W2TiCN2 in P-6m2, Bi incorporated on the W sublattice, 1 in 8 / PET-OMat-S (machine-learned potential) / energy of substitution: 7.6 eV
AuCo3 in Pm-3m, (111)-oriented surface, 8.4 Å film / PBE (remark: doubtful: it includes the strain energy of another functional's geometry) / surface energy σ: 1.4 J/m²
Zr2HfN3 in Immm / PBE / average DOS within approximately ±0.2 eV of the Fermi level: 0.328 states/eV per atom / Hill shear modulus: 151.8 GPa / E_VRH: 380.1 GPa / Poisson's ratio (Voigt–Reuss–Hill average): 0.252 / polycrystalline P-wave velocity: 7.013 km s⁻¹ / shear sound speed (polycrystalline): 4.040 km s⁻¹
GeS, sheet / PBEsol / EA: 3.5 eV
GaIn3Se3S in Pm / PBE+D3 (remark: doubtful: it includes the strain energy of another functional's geometry) / formation energy from the elements: -0.6 eV/atom
wurtzite magnesium telluride in P63mc, (11-20)-oriented surface, 9.1 Å film / LDA / EA: 3.3 eV
Mg2CaSb2, film with its surfaces parallel to the (0001) planes, about 8 Å thick / PBEsol / calculated smallest direct gap: 1.633 eV
In6N5P in P3m1 / r²SCAN / average DOS within approximately ±0.4 eV of the Fermi level: 0.059 states/eV per atom
tantalum arsenide in I41md, (100)-oriented surface, 5.2 Å film / PBE / surface energy σ: 2.3 J/m²
SnSiGe2 in Cm / HSE06 / calculated largest Eg near the Fermi energy: 0.594 eV / calculated E_LUMO − E_HOMO: 0.594 eV
LiAg2Cd in Fm-3m / PET-OMAD-S (machine-learned potential) / atomic volume: 17 Å^3/atom
FeSi-type PtAl, (001)-oriented surface, 4.9 Å film / PBEsol / ⟨dNN⟩: 2.505 Å / film thickness measured between the outermost atomic centers: 3.112 Å / shortest nearest-neighbor distance: 2.478 Å